formula; space group; method; density [g/cm³]; energy above competing phases [meV/atom]; cohesive energy [eV/atom]
MnMg2P2; Fdd2; r2SCAN meta-GGA; 2.63; 92; 3.33